| Compound | Space group | System | Functional | Calculated band gap [eV] |
|---|---|---|---|---|
| TiNbSiGe | Cm | (010) surface plane, 3.6 Å slab | GGA-PBE | 0.00 |